Calculated properties

Task: estimate the DFT (PBEsol) result for tetragonal RuMn (space group P4/mmm, no. 123).
Answer: average volume per atom 12 A^3/atom

Task: estimate the mBEEF result for IrRh7 (space group Fm-3m).
Answer: E_form 0.0 eV/atom

Task: estimate the MACE-MPA-0 (machine-learned potential) result for triclinic LuSc5Se4Te4 (space group P-1, no. 2) (remark: without LO-TO splitting).
Answer: top zone-centre optical mode 210 cm-1

Q: What does PET-OMAD-S (machine-learned potential) give for rhombohedral Rb4BeAsP (space group R3m, no. 160)?
A: The E_form is -0.3 eV/atom.

Task: estimate the r2SCAN meta-GGA result for Ti2BiAs (space group R-3m) (on the lattice of Zr2BiAs).
Answer: bulk modulus B 48 GPa

Task: estimate the HSE06 hybrid DFT result for tetragonal CsMg4SbAs2 (space group P4/mmm, no. 123).
Answer: average volume per atom 29 A^3/atom

Q: What does DFT-LDA give for trigonal Co3Pd2Fe3 (space group P3m1, no. 156) (remark: doubtful)?
A: The net magnetization is 0.5 μB per atom.

Q: What does MACE-MPA-0 (machine-learned potential) give for trigonal AlGaN2 (space group P-3m1, no. 164)?
A: The E_form is -0.6 eV/atom.

Q: What does r2SCAN meta-GGA give for trigonal NaLiZnTe2 (space group P3m1, no. 156) ((0001) plane strained biaxially by +3%)?
A: The average volume per atom is 27 A^3/atom.

Task: estimate the TM result for trigonal Ni2Cu7Sn3 (space group P3m1, no. 156).
Answer: density of electronic states g(E) within roughly 0.4 eV on either side of the Fermi level 0.318 states/eV per atom

Task: estimate the DFT (PBEsol) result for hexagonal Sc5Ni (space group P6_3/mmc, no. 194).
Answer: E_form 0.0 eV/atom

Q: What does SOGGA11 give for V3Ir2 (space group P4/mmm)?
A: The density of electronic states g(E) within roughly 0.2 eV on either side of the Fermi level is 1.045 states/eV per atom.